Computed values

HSE06 run on ordered Ba2.5Sr0.5LaIn4 (I4/mmm, tetragonal), -1% biaxial strain in the (100) plane finished: computed E_gap = 0.0 eV